Calculated properties

formula, space group, theory, lowest optical phonon at the zone centre (negative if imaginary) [cm⁻¹]
Ga5P2Sb3, Imm2, PBEsol, 48.58
NbNi2Al, P4/mmm, PBEsol, 163.6
HfVO4, C2/m, MACE-MPA-0 (machine-learned potential), 76.25
Cd5SSe3Te, R3m, PET-MAD-S 1.6 (machine-learned potential), 23.93
Nb2WMo6, C2/m, PET-OMAD-S (machine-learned potential), 141.3
LaSc5Al4, P4/mmm, PBEsol, 70.60
Ti4MoNi, P4/mmm, EAM (force field), 117.6
Sc2Pt5Zn, Pbam, PBEsol, 54.01
Hf4IrAu, P4/mmm, SevenNet-0 (machine-learned potential), 42.17
Na2CdGeO4, I-4, PBEsol, 123.6
RhPtPd4, C2/m, PET-MAD-S 1.6 (machine-learned potential), 51.14
Pd6Al5, Immm, PET-OMat-S (machine-learned potential), 73.11